First-principles data

We ran r2SCAN with semicore states on an O atom (bonded to 3 In and 1 Zn at 1.96 to 2.50 Å) in a-In–Ga–Zn–O with cation ratio In:Ga:Zn = 2:1:2 (defect-free, quenched sample 7) (remark: such values missed their lab check; a learned potential made the glass; the sign means little, as η is near 1) and found that its quadrupole coupling C_Q of ¹⁷O is -1.21 MHz.
We ran LAK on r2SCAN geometries on an O atom (bonded to 2 In and 1 Zn; to 2 In and 2 Zn without the defect; 3.06 Å from the defect) at an O vacancy holding one H (charge +1; as H on metal; the missing O was bonded to 3 In and 1 Zn; nearest metals In at 1.9 Å, In at 2.3 Å, In at 2.3 Å, Zn at 2.7 Å and In at 3.3 Å) in amorphous In-Zn oxide (In:Zn = 2:1) (remark: such values missed their lab check; a learned potential made the glass) and found that its quadrupole coupling C_Q of ¹⁷O is 4.98 MHz.
When an O atom (bonded to 3 In and 1 Ga; 3.24 Å from the defect) at an O vacancy holding one H (charge -1; as H on metal; the missing O was bonded to 2 In and 2 Ga; nearest metals Ga at 1.9 Å, In at 2.1 Å, In at 2.2 Å, Ga at 2.3 Å and Ga at 3.6 Å) in a-In-Ga-O (cation ratio In:Ga = 1:1) is calculated with r2SCAN meta-GGA (remark: such values missed their lab check; a learned potential made the glass; metals trap two of the electrons, and in HSE06 such forms are almost never as stable as charge +1), the quadrupole coupling C_Q of ¹⁷O is -3.92 MHz and the field-gradient asymmetry η is 0.84.
When an O atom (bonded to 2 In and 1 Ga; 3.76 Å from the defect) at interstitial H (charge +1; as a hydroxyl; nearest metals Ga at 2.4 Å, Ga at 2.5 Å, Ga at 2.6 Å, In at 2.8 Å and Ga at 2.8 Å) in a-In-Ga-O (cation ratio In:Ga = 1:5) is calculated with r2SCAN meta-GGA (remark: such values missed their lab check; a learned potential made the glass), the quadrupole coupling C_Q of ¹⁷O is 5.67 MHz and the field-gradient asymmetry η is 0.39.
When an O atom (bonded to 3 Ga; 3.39 Å from the defect) at an O vacancy holding one H (charge +1; as H on metal; the missing O was bonded to 3 Ga; nearest metals Ga at 1.8 Å, Ga at 1.9 Å, Ga at 2.9 Å, Ga at 3.5 Å and Zn at 3.5 Å) in a-Ga-Zn-O (cation ratio Ga:Zn = 2:1) is calculated with r2SCAN meta-GGA (remark: such values missed their lab check; a learned potential made the glass), the quadrupole coupling C_Q of ¹⁷O is 3.05 MHz and the field-gradient asymmetry η is 0.19.
When an O atom (bonded to 2 In and 1 Zn; 3.56 Å from the defect) at interstitial H (charge +1; as a hydroxyl; nearest metals Ga at 2.4 Å, In at 2.6 Å, Zn at 2.9 Å, In at 3.1 Å and In at 3.2 Å) in a-In–Ga–Zn–O with cation ratio In:Ga:Zn = 5:1:6 is calculated with LAK on r2SCAN geometries (remark: such values missed their lab check; a learned potential made the glass), the quadrupole coupling C_Q of ¹⁷O is 4.37 MHz.
When an O atom (bonded to 4 Zn; 3.06 Å from the defect) at interstitial H (charge -1; as H on metal; nearest metals Zn at 1.7 Å, Zn at 1.7 Å, Zn at 2.6 Å, In at 2.6 Å and In at 3.3 Å) in amorphous In-Zn oxide (In:Zn = 1:5) is calculated with LAK on r2SCAN geometries (remark: such values missed their lab check; a learned potential made the glass; usually not the lowest form at this charge), the quadrupole coupling C_Q of ¹⁷O is -2.46 MHz.
When an O atom (bonded to 2 In and 1 Ga; 2.87 Å from the defect) at an O vacancy holding two H (charge +2; as one H on metal and a hydroxyl; the missing O was bonded to 2 In, 1 Ga and 1 Zn; nearest metals Zn at 1.8 Å, Ga at 1.9 Å, In at 2.8 Å, In at 2.8 Å and In at 3.2 Å) in a-In–Ga–Zn–O with cation ratio In:Ga:Zn = 3:2:1 is calculated with LAK on r2SCAN geometries (remark: such values missed their lab check; a learned potential made the glass), the quadrupole coupling C_Q of ¹⁷O is 3.22 MHz.
We ran r2SCAN with semicore states on an O atom (bonded to 5 In at 2.23 to 2.56 Å) in amorphous In-Ga oxide (In:Ga = 3:1) (defect-free, quenched sample 5) (remark: such values missed their lab check; a learned potential made the glass) and found that its quadrupole coupling C_Q of ¹⁷O is -1.37 MHz.
We ran r2SCAN meta-GGA on an O atom (bonded to 1 In and 2 Ga; 3.67 Å from the defect) at interstitial H (charge +1; as a hydroxyl; nearest metals Ga at 2.4 Å, In at 2.6 Å, Zn at 2.7 Å, Ga at 2.9 Å and Zn at 3.4 Å) in InGaZnO$_4$ in a low-density amorphous state at 5.24 g/cm³ (remark: such values missed their lab check; a learned potential made the glass) and found that its quadrupole coupling C_Q of ¹⁷O is 5.97 MHz and its field-gradient asymmetry η is 0.26.
We ran HSE06 on r2SCAN geometries on an O atom (bonded to 2 In and 1 Ga; 3.13 Å from the defect) at an O vacancy (charge +2; the missing O was bonded to 2 In and 2 Ga; nearest metals In at 2.1 Å, Ga at 2.2 Å, In at 2.2 Å, Ga at 2.5 Å and Ga at 3.7 Å) in a-In-Ga-O (cation ratio In:Ga = 2:1) (remark: such values missed their lab check; a learned potential made the glass) and found that its quadrupole coupling C_Q of ¹⁷O is 5.91 MHz.
We ran r2SCAN meta-GGA on an O atom (bonded to 3 In and 1 Zn; to 2 In and 1 Zn without the defect; 3.25 Å from the defect) at an O vacancy (charge +2; the missing O was bonded to 3 In and 1 Zn; nearest metals Zn at 1.3 Å, In at 2.3 Å, In at 2.4 Å, In at 2.9 Å and Zn at 3.2 Å) in a-In-Zn-O (cation ratio In:Zn = 5:1) (remark: such values missed their lab check; a learned potential made the glass; includes a lasting rearrangement of the glass) and found that its quadrupole coupling C_Q of ¹⁷O is -3.43 MHz and its field-gradient asymmetry η is 0.42.
We ran r2SCAN meta-GGA on an O atom (bonded to 2 In and 1 Zn; to 3 In and 1 Zn without the defect; 1.34 Å from the defect) at interstitial H (charge +1; as a hydroxyl; nearest metals Zn at 2.4 Å, Zn at 2.5 Å, In at 2.6 Å, In at 2.7 Å and In at 2.7 Å) in a-In-Zn-O (cation ratio In:Zn = 1:3) (remark: such values missed their lab check; a learned potential made the glass) and found that its quadrupole coupling C_Q of ¹⁷O is 3.33 MHz and its field-gradient asymmetry η is 0.54.
When an O atom (bonded to 4 In; 2.69 Å from the defect) at an O vacancy holding one H (charge -1; as H on metal; the missing O was bonded to 3 In and 1 Ga; nearest metals In at 1.8 Å, Ga at 1.9 Å, In at 2.4 Å, In at 2.8 Å and In at 3.4 Å) in a-In–Ga–Zn–O with cation ratio In:Ga:Zn = 10:1:1 is calculated with HSE06 on r2SCAN geometries (remark: such values missed their lab check; a learned potential made the glass; it may ionize in a larger cell; metals trap two of the electrons, and in HSE06 such forms are almost never as stable as charge +1; the sign means little, as η is near 1), the quadrupole coupling C_Q of ¹⁷O is -2.42 MHz.
We ran r2SCAN meta-GGA on an O atom (bonded to 2 In and 2 Ga; 3.77 Å from the defect) at interstitial H (charge -1; as H on metal; nearest metals Ga at 1.6 Å, Ga at 1.8 Å, Ga at 2.8 Å, In at 3.0 Å and Ga at 3.2 Å) in a-In–Ga–Zn–O with cation ratio In:Ga:Zn = 1:2:1 (remark: such values missed their lab check; a learned potential made the glass; usually not the lowest form at this charge) and found that its quadrupole coupling C_Q of ¹⁷O is -2.13 MHz and its field-gradient asymmetry η is 0.20.
We ran LAK on r2SCAN geometries on an O atom (bonded to 3 Ga at 1.82 to 1.93 Å) (the higher in coupling of 2 such) in non-crystalline Ga$_2$O$_3$ (defect-free, quenched sample 7) (remark: such values missed their lab check; a learned potential made the glass) and found that its quadrupole coupling C_Q of ¹⁷O is 5.79 MHz.
We ran HSE06 on r2SCAN geometries on an O atom (bonded to 3 In; 3.59 Å from the defect) at an O vacancy (charge 0; the missing O was bonded to 2 In and 2 Zn; nearest metals In at 1.5 Å, Zn at 1.9 Å, Zn at 2.4 Å, In at 2.5 Å and Zn at 2.9 Å) in amorphous In-Zn oxide (In:Zn = 1:2) (remark: such values missed their lab check; a learned potential made the glass; includes a lasting rearrangement of the glass) and found that its quadrupole coupling C_Q of ¹⁷O is 4.90 MHz.
We ran HSE06 on r2SCAN geometries on an O atom (bonded to 4 Zn; 3.46 Å from the defect) at interstitial H (charge -1; as a hydroxyl; nearest metals Zn at 2.6 Å, Zn at 2.6 Å, Zn at 2.6 Å, Ga at 2.7 Å and Zn at 2.7 Å) in a-In–Ga–Zn–O with cation ratio In:Ga:Zn = 1:3:6 (remark: such values missed their lab check; a learned potential made the glass; metals trap two of the electrons, and in HSE06 such forms are almost never as stable as charge +1; includes a lasting rearrangement of the glass; the sign means little, as η is near 1) and found that its quadrupole coupling C_Q of ¹⁷O is -2.21 MHz.
When an O atom (bonded to 2 In and 1 Zn at 1.89 to 2.12 Å) in a-In–Ga–Zn–O with cation ratio In:Ga:Zn = 3:1:1 (defect-free, quenched sample 5) is calculated with r2SCAN with semicore states (remark: such values missed their lab check; a learned potential made the glass; the sign means little, as η is near 1), the quadrupole coupling C_Q of ¹⁷O is -5.17 MHz.
We ran r2SCAN with semicore states on an O atom (bonded to 1 Ga and 3 Zn at 1.86 to 2.09 Å) in a-In–Ga–Zn–O with cation ratio In:Ga:Zn = 2:1:3 (defect-free, quenched sample 4) (remark: such values missed their lab check; a learned potential made the glass) and found that its quadrupole coupling C_Q of ¹⁷O is -1.96 MHz.
We ran r2SCAN meta-GGA on an O atom (bonded to 2 Ga and 1 Zn; 2.15 Å from the defect) at interstitial H (charge +1; as a hydroxyl; nearest metals Ga at 2.4 Å, In at 2.6 Å, Ga at 2.7 Å, Zn at 2.9 Å and Ga at 3.2 Å) in a-In–Ga–Zn–O with cation ratio In:Ga:Zn = 1:3:2 (remark: such values missed their lab check; a learned potential made the glass) and found that its quadrupole coupling C_Q of ¹⁷O is 5.42 MHz and its field-gradient asymmetry η is 0.52.
We ran HSE06 on r2SCAN geometries on an O atom (bonded to 1 In and 2 Ga; 3.40 Å from the defect) at interstitial H (charge +1; as a hydroxyl; nearest metals Ga at 2.4 Å, In at 2.8 Å, Ga at 2.8 Å, Ga at 3.0 Å and In at 3.1 Å) in a-In–Ga–Zn–O with cation ratio In:Ga:Zn = 1:4:1 (remark: such values missed their lab check; a learned potential made the glass) and found that its quadrupole coupling C_Q of ¹⁷O is 5.57 MHz.
We ran r2SCAN with semicore states on an O atom (bonded to 4 In at 2.15 to 2.28 Å) in a-In–Ga–Zn–O with cation ratio In:Ga:Zn = 4:1:1 (defect-free, quenched sample 6) (remark: such values missed their lab check; a learned potential made the glass) and found that its quadrupole coupling C_Q of ¹⁷O is -4.33 MHz.
When an O atom (bonded to 1 In and 2 Ga at 1.82 to 2.12 Å) in a-In-Ga-O (cation ratio In:Ga = 1:2) (defect-free, quenched sample 3) is calculated with r2SCAN with semicore states (remark: such values missed their lab check; a learned potential made the glass), the quadrupole coupling C_Q of ¹⁷O is 4.02 MHz.